We ran N12 on Zn2STe (P3m1, no. 156) (uniaxially strained by +1.5% along [0001]) and found that its strain energy is 1.499 meV/atom and its σ (uniaxial, tension positive) is 1.558 GPa.